We ran PBE on Pt2Cu3Al5 (space group P4/mmm) (-0.75% biaxial strain in the (001) plane) and found that its energy relative to the unstrained cell is 0.639 meV/atom and its mean in-plane stress, positive in tension is -1.164 GPa.